The reaction O-V(NEtMe)3* → O-V(NEtMe)(NMeCHMe)* + HNEtMe (hydrogen transfer between ligands; following O-H* + V(NEtMe)4 → O-V(NEtMe)3* + HNEtMe; the grafted V is bonded to one O of the surface) on α-cristobalite SiO2(101) with 4.9 single silanols per nm² (1.63 nm² cell) was studied in rev-vdW-DF2//r²SCAN+rVV10 (remark: not checked against measurements), where its activation energy equals 1.66 eV, its energy barrier of the reverse surface reaction, from adsorbed products equals 0.79 eV and its energetic span δE, max(E$_{j}$ − E$_{i}$) with state j after state i, desorption included equals 1.75 eV.